The reaction 1/2 F2(g) → F(surface) on initially bare ZrN(100), after adsorbing 7.2 F per nm² (0.84 nm² cell) was studied in r²SCAN+rVV10 (remark: not checked against measurements), where its mean ΔE_rxn from zero up to this coverage equals -4.99 eV and its average reaction energy from 4.8 per nm² to this coverage equals -4.66 eV. Within HSE06, a Ca-for-Sn substitution in tetragonal rutile tin dioxide (charge -1, spin 1/2, about Cs symmetry, nucleus: Sn with 6 O at 1.96 to 2.14 Å, 2.14 Å from the atom with the most spin) (remark: the isotropic part lacks core polarization) is found to have a smallest-magnitude principal value of the ¹¹⁹Sn hyperfine tensor of 102 MHz, a principal ¹¹⁹Sn hyperfine coupling constant of intermediate magnitude of 109 MHz and a principal ¹¹⁹Sn hyperfine coupling constant of largest magnitude of 123 MHz. Within r²SCAN with semicore states, an O atom (bonded to 3 Ga at 1.81 to 2.25 Å) in Ga₂O₃ (amorphous) (quenched, defect-free, sample ID 8) (remark: such values missed their lab check; a learned potential made the glass) is found to have a C_Q (e²qQ/h) of ¹⁷O of 5.61 MHz. An O atom (bonded to 1 In, 1 Ga and 2 Zn; 3.05 Å from the defect) at an O vacancy (charge +2; the missing O was bonded to 1 In, 1 Ga and 2 Zn; nearest metals Ga at 2.0 Å, Zn at 2.1 Å, Zn at 2.5 Å, In at 2.7 Å and Ga at 3.5 Å) in amorphous 1:3:2 indium-gallium-zinc oxide was studied in r²SCAN (remark: such values missed their lab check; a learned potential made the glass; includes a lasting rearrangement of the glass; the sign means little, as η is near 1), where its C_Q (e²qQ/h) of ¹⁷O equals 2.56 MHz and its asymmetry parameter of the nuclear quadrupole interaction equals 0.99. The band of the Hf-Cl stretch of Cl bonded to Hf (one mode per cell) at the reacting site before the step O-HfCl3* + H2O → O-HfCl2(OH)* + HCl (earlier: HfCl4 binds at O-H and loses Cl as HCl) on hydroxyl-covered monoclinic ZrO₂(-111) with 4.5 bridged OH groups per nm² (slab model with a cell area of 1.3 nm²) was studied in PBEsol (remark: not checked against measurements; less sure, as it couples to atoms that were held; rough, from few k-points), where its absolute IR intensity A per cell (E ∥ surface, both directions summed) equals 98 km/mol. A Mo-for-Ti substitution in tetragonal strontium titanate (charge -1, spin 3/2, about C4h symmetry, nucleus: Mo with 6 O at 2.02 Å, part of the defect and with the most spin) was studied in r²SCAN on HSE06 geometries (remark: transition-metal guests' couplings missed their lab check; some of the distortion may be the host's own; the orbital term is left out, and may be large), where its isotropic ⁹⁵Mo hyperfine coupling a equals 66.8 MHz and its anisotropic ⁹⁵Mo hyperfine constant b (A∥ = a + 2b) equals 0.07 MHz. crystalline germanium (Fd-3m) with 6.8×10²⁰ cm⁻³ of beryllium impurities occupying 1.56% of the lattice sites (regularly spaced neutral dopants, constrained to the pristine r2SCAN cell, no SO coupling, CBM assigned to the L point) was studied in HSE06 on r²SCAN geometries (remark: not checked against measurements), where its distance of EF below the VB edge (undoped host, equal number of holes, jellium countercharge) equals 0.495 eV. An In atom (bonded to 5 O at 2.06 to 2.15 Å) in In-Zn-O in the amorphous phase (In:Zn at. ratio 2:1) (quenched, defect-free, sample ID 7) was studied in LAK on r²SCAN geometries (remark: such values missed their lab check, which had only other elements; a learned potential made the glass), where its C_Q(¹¹⁵In) equals 206 MHz. Within r²SCAN ΔSCF on r²SCAN+rVV10 geometries, a C atom (bonded to 2 O and C) of intact adsorbed EtCOOH on bare Ge(100), with buckled dimers (p(2×2)) (coverage 0.78 per nm²) (remark: less sure, as electrons probably drifted into a level that the hole pulls down) is found to have a BE(C 1s) relative to E_vac of the surface prior to adsorption (single-line experimental calibration) of 293.20 eV. the reaction Ir(C2H4)2(acac)* → Ir(C2H4)2* + acac* on Ir(111) precovered with 6.2 CH3 per nm² (1.61 nm² cell, acac: acetylacetonate) was studied in r²SCAN+rVV10//rev-vdW-DF2 (remark: the same calculation in rev-vdW-DF2 missed its lab check on clean surfaces' barriers), where its transition-state energy relative to the adsorbed reactant equals 0.89 eV and its Ea,app (from the gas-phase reactant) equals 0.03 eV. Within r²SCAN on r²SCAN+rVV10 geometries, R3m γ-InSe with 2% P_Se (P concentration 3.4×10²⁰ cm⁻³) (bulk layered host, neutral dopants in periodic supercell geometry at the site neighboring 3 In (bottom half of the layer in z), lattice held at undoped r2SCAN+rVV10 values, site sym. 3m, w/o SOC) (remark: the same calculation in HSE06 missed its lab check; another form is close in energy, and other methods may prefer it) is found to have a ΔEBM (pristine host, rigid-band model, equal hole density) of 0.469 eV, a rigid-band optical mass of the undoped host at the same hole density of 0.488 m_0 and a rigid-band unscreened plasma energy of the pristine host at equal hole density of 0.980 eV. the cleavage of the Ga–As bond by HF in water for the Ga(OH)₂(H₂O)-AsH₂ cluster model of GaAs (6 added explicit waters, c(etchant) = 1 mol/L, via initial addition of the new group to the metal) was studied in ωB97M-V/C-PCM//B3LYP-D4 (remark: this method missed its lab check; includes the metal's uptake of water; the metal may hold too few waters), where its G_rel of the reactant complex (RC) at 25 °C, with the infinitely separated reactants set to zero equals -25.3 kJ mol⁻¹, its Gibbs energy of activation Δ‡G for TS1 measured from the isolated reactants (formation of the Ga-F bond, 25 °C) equals 2.5 kJ mol⁻¹, its G(first intermediate) − G(separated reactants) at 25 °C (intermediate with the bond intact and a new non-water group on the metal) equals -37.3 kJ mol⁻¹, its TS2 free energy vs. free reactants (2 H transfers, 25 °C) equals 55.6 kJ mol⁻¹, its Gibbs free energy of the second intermediate (bond intact, new non-water ligand on the metal) relative to the separated reactants at 25 °C equals 0.4 kJ mol⁻¹ and its relative Gibbs energy of the post-reaction complex (25 °C, separated reactants as zero) equals -24.4 kJ mol⁻¹. A surface O atom (bonded to Hf, and to Si of the adsorbate; accepting an H bond from O; level with the adsorbate-free surface's top heavy atom) beside the adsorbed product of the step O-Si(OEt)3* + H2O → O-Si(OH)(OEt)2* + EtOH (earlier: Si(OEt)4 binds at O-H and loses OEt as EtOH) on hydroxylated monoclinic HfO₂(-111) surface (2.3 terminal OH/nm², 2.3 bridging OH/nm²) (θ = 0.76 nm⁻²) was studied in r²SCAN ΔSCF on r²SCAN+rVV10 geometries (remark: its lab check passed, but had no case like this; the product may have lower forms), where its BE(O 1s) relative to E_vac of the surface prior to adsorption (single-line experimental calibration) equals 535.26 eV, its O 1s binding energy shift relative to the substrate peak equals 0.06 eV, its initial-state contribution to the O 1s core-level shift relative to the substrate peak equals -0.61 eV and its O 1s XPS shift due to final-state effects, measured from the substrate's own peak equals 0.67 eV. a single cobalt adatom at a close-packed step of Pt(100) was studied in transition-state theory on PBEsol with r²SCAN+rVV10's prefactor (remark: the same calculation in r2SCAN+rVV10 missed its lab check on barriers; the prefactor is assumed, and may be tenfold off), where its frequency per pathway of exchange descent at the step edge at 25 °C equals 0.029 s⁻¹, its frequency per pathway of exchange descent at the step edge at 100 °C equals 21 s⁻¹, its frequency per pathway of exchange descent at the step edge at 250 °C equals 38000 s⁻¹ and its frequency per pathway of exchange descent at the step edge at 400 °C equals 2.4e+06 s⁻¹. Within r²SCAN on r²SCAN+rVV10 geometries, an S atom (bonded to 2 O, and to 2 Ru of the surface) of intact adsorbed SO2 on Ru(0001), with a quarter layer of O in hcp hollows (2×2) (coverage 0.99 per nm²) is found to have a Bader atomic charge q(S) in the electronic ground state of 1.86 e, a QTAIM charge of S in the presence of the core hole, including the hole's charge of 1.32 e and a core-hole-induced increase in the adsorbate's Bader electron count (overestimates CT) of 0.96. Within r²SCAN+rVV10//rev-vdW-DF2, Ru/Si-terminated CsCl-type RuSi(110) precovered with 6.2 P per nm², with SiCl adsorbed (periodic surface cell of 0.97 square nanometres) (remark: the same calculation in rev-vdW-DF2 missed its lab check on clean surfaces) is found to have a formation energy taking SiH₄(g), HCl(g) and H₂(g) as reference states of -1.17 eV and an adsorption energy difference from the bare surface (positive if weaker) of 0.41 eV.